SrAl6ZrO12 [C2]; PBE; directionally averaged hole effective mass (harmonic mean): 2.737 m_e
aluminate sodalite Cd4Al6O12S, -3% strain along the [111] axis, no transverse cell relaxation; PBE (remark: doubtful); directionally averaged hole effective mass (harmonic mean): 4.641 m_e
HfTi3O8 [Immm], biaxially strained by +2.25% in the (001) plane, cell otherwise fixed; PBEsol; directionally averaged hole effective mass (harmonic mean): 2.368 m_e; energy relative to the unstrained structure: 20.06 meV per atom; mean in-plane stress (negative in compression): 12.92 GPa
InGaAl2N4 [P-42m], ε_[001] = +0.8%, uniaxial; PBEsol (remark: doubtful); directionally averaged hole effective mass (harmonic mean): 0.480 m_e
YGa2AlN4 [Pm]; PBEsol; directionally averaged hole effective mass (harmonic mean): 2.932 m_e
GaNbC2 [P63mc], +3% biaxial strain in the (11-20) plane; LAK; directionally averaged hole effective mass (harmonic mean): 0.819 m_e
SrAg4CaO4 [C2]; PBE (remark: doubtful); directionally averaged hole effective mass (harmonic mean): 1.892 m_e
Sc2LuAlO6 [P-6m2], ε_[0001] = -1.5%, uniaxial; PBEsol; directionally averaged hole effective mass (harmonic mean): 1.238 m_e; energy relative to the unstrained structure: 1.821 meV per atom; σ (uniaxial, tension positive): -3.042 GPa
W2MoO9 [Cmmm], +1.5% shear, axes [001] and [010]; PBEsol (remark: doubtful: the gap is so narrow that the bands may be inverted); directionally averaged hole effective mass (harmonic mean): 1.843 m_e
cubic Hf3N4 [I-43d], biaxially strained by +1% in the (111) plane; PBE; directionally averaged hole effective mass (harmonic mean): 0.513 m_e; mean in-plane stress (negative in compression): 3.495 GPa
La2TaSbO8 [Cm], biaxially strained by +2% in the (010) plane; PBEsol (remark: doubtful); directionally averaged hole effective mass (harmonic mean): 2.319 m_e
WMoS4, sheet, -1.5% uniaxial strain along a shortest lattice vector; PBEsol; directionally averaged hole effective mass (harmonic mean): 0.498 m_e; energy relative to the unstrained structure: 3.145 meV per atom; 2D uniaxial stress σ (positive in tension): -2.252 N/m
InGaAlP3 [P3m1]; PBE; directionally averaged hole effective mass (harmonic mean): 0.299 m_e
WMoTe4 [P-6m2], +3% biaxial strain in the (0001) plane; GLLB-SC; directionally averaged hole effective mass (harmonic mean): 1.191 m_e
HfZrO4 [Pc], +1% biaxial strain in the (100) plane; PBE; directionally averaged hole effective mass (harmonic mean): 2.041 m_e; energy relative to the unstrained structure: 2.275 meV per atom; mean in-plane stress (negative in compression): 3.368 GPa
Ba2SrSi6N2O12 [P3], at 6 GPa; PBEsol; directionally averaged hole effective mass (harmonic mean): 1.962 m_e
Mn2PI [Cm], ε_[100] = -3%, uniaxial; r2SCAN (remark: doubtful); directionally averaged hole effective mass (harmonic mean): 0.488 m_e
In3Al2P2Sb3 [Imm2]; PBE (remark: doubtful: the gap is so narrow that the bands may be inverted); directionally averaged hole effective mass (harmonic mean): 0.062 m_e
SnSi6C7 [R3m], biaxially strained by -2% in the (11-20) plane; GFN1-xTB (tight binding); directionally averaged hole effective mass (harmonic mean): 2.906 m_e
Cd3Mg4O7 [Imm2], ε_[010] = +1%, uniaxial; r2SCAN; directionally averaged hole effective mass (harmonic mean): 1.526 m_e; energy relative to the unstrained structure: 0.379 meV per atom; σ (uniaxial, tension positive): 0.954 GPa
8H-ZnS [P6_3mc], biaxially strained by +2.4% in the (0001) plane, cell otherwise fixed; r2SCAN; directionally averaged hole effective mass (harmonic mean): 0.409 m_e; energy relative to the unstrained structure: 12.44 meV per atom; mean in-plane stress (negative in compression): 4.142 GPa; vs experiment: unstrained ZnS (wurtzite, P63mc): hole mass 0.6 m_e
Sc3YB2N6 [Cm], -3% biaxial strain in the (100) plane, other dimensions held; LDA; directionally averaged hole effective mass (harmonic mean): 1.428 m_e
KLiHI [P4mm], +1.5% biaxial strain in the (100) plane; PBE+D3(BJ) (remark: doubtful); directionally averaged hole effective mass (harmonic mean): 0.632 m_e
K2LiVS4 [Fddd], biaxially strained by -2% in the (001) plane; PBEsol+U; directionally averaged hole effective mass (harmonic mean): 1.663 m_e